Calculated properties

r²SCAN run on MgAu5Al (space group P4/mmm), neutral Mg vacancy, 28-atom cell finished: average outward relaxation of the first-neighbor shell around the defect = -0.028 angstrom, max. displacement of host atoms = 0.032 angstrom
SevenNet-0 (machine-learned potential) run on calcium titanate (space group Imma), S dopant on an O site (4-fold site), substitution level 1/24 finished: substitution energy = 3.82 eV
B1WC run on Sn2Ge3SiN8 (space group Imm2), neutral Sn-site vacancy, simulation box of 28 atoms finished: calculated ε(lowest unoccupied) − ε(highest occupied) = 0.000 eV, net spin magnetisation per cell = 4 μB, maximum local spin moment = 0.563 μB
MACE-MPA-0 (machine-learned potential) run on Pt4Ru5 (space group I4/mmm), Au dopant on a Pt site, substitution level 1/12 finished: substitution energy = 0.97 eV
PBEsol run on BiCaO2I(100) surface (space group I4mm), 4.0 Å thick layer finished: specific surface energy = 0.48 J m⁻²
r²SCAN run on Bi2AuMg6 (space group P-62m) finished: N(E) within ~0.4 eV of E_F = 0.220 states/eV per atom
r2SCAN+rVV10 run on Al6BP7 (space group R3m), neutral P vacancy (site 4 of 7), 56-atom cell (remark: doubtful) finished: net spin magnetisation per cell = 1 μB
r²SCAN run on Sn3Mg (space group I4/mmm), Ga dopant on a Sn site (site 2 of 2), substitution level 1/24 finished: N(E) within ~0.4 eV of E_F = 0.464 states/eV per atom
PBEsol run on Sr2ZnNAs (space group P21/m) finished: average electron effective mass = 0.64 m_e
PBEsol+DMFT run on Mn4NbZr (space group F-43m), Ti dopant on a Nb site, substitution level 1/4 finished: largest long-lived d-shell local moment in the paramagnetic state = 0.777 μB, largest instantaneous d-shell moment m_inst = 2.164 μB
r2SCAN+SOC run on Ga2Nb5Sb (space group I4/mcm), neutral C interstitial, simulation box of 32 atoms finished: N(E) within ~0.4 eV of E_F = 0.355 states/eV per atom
PBEsol run on rock-salt lead telluride, Zn dopant on a Pb site, substitution level 1/16 finished: calculated largest energy gap near the Fermi level = 0.588 eV, calculated ε(lowest unoccupied) − ε(highest occupied) = 0.588 eV [observed: undoped PbTe (Fm-3m): band gap = 0.3 eV (298 K)]
HSE06 run on Cs2InCrBr6 (space group Fm-3m), neutral O interstitial, 30-atom cell (remark: not the ground state) finished: max. displacement of host atoms = 1.642 angstrom
HSE03+SOC run on TaWCr2 (space group Fm-3m), (110) surface, 6.4 Å film finished: calculated band-gap energy = 0.00 eV
r²SCAN run on Sn3Mg6Sr2(10-10) surface (space group P-62m), 7.5 Å thick layer finished: specific surface energy = 0.65 J m⁻²
r²SCAN run on V2TiHfGe2 (space group I4mm), Nb dopant on a Ti site, substitution level 1/5 finished: N(E) within ~0.4 eV of E_F = 0.503 states/eV per atom